r2SCAN meta-GGA gives monoclinic Pr(SO₄)Cl (space group P2₁/c) a rigidity modulus of 29.8 GPa, a modulus of elasticity in tension of 77.1 GPa, a Poisson's ratio ν of 0.29, a D_calc of 4.24 g/cc, a modulus of hydrostatic compression of 60.6 GPa and a universal elastic anisotropy index of 0.24.